DFT results

Formula; Symmetry; System; Theory; Result
NaPt₂S₃; R3̄m, no. 166; -; DFT-r2SCAN; lowest optical phonon at the zone centre (negative if imaginary) 63.49 cm⁻¹
Ca₂MgAsClI₂; Pm, no. 6; -; DFT-HSE06; lowest optical phonon at the zone centre (negative if imaginary) 16.47 cm⁻¹
In₂AlP₂As; I4̄m2, no. 119; -1.6% biaxial strain in the (001) plane; DFT-r2SCAN; "lowest optical phonon at the zone centre (negative if imaginary) 57.07 cm⁻¹; mean lattice thermal conductivity at 300 K 22.33 W/(m K); lattice thermal conductivity across the c axis at 300 K 25.52 W/(m K); mean lattice thermal conductivity at 300 K with a single isotope of each element 22.36 W/(m K)"
W₄STe₇; P3m1, no. 156; -; r2SCAN+rVV10; lowest optical phonon at the zone centre (negative if imaginary) 14.57 cm⁻¹